DFT results

compound	symmetry	theory	remark	energy of mixing ΔE_mix (reference states: Mo2CrN3 and Mo2AlN3, both in space group R32) [meV/atom]
Mo4AlCrN6	R3	PBE	doubtful: it includes the strain energy of another functional's geometry	-7.038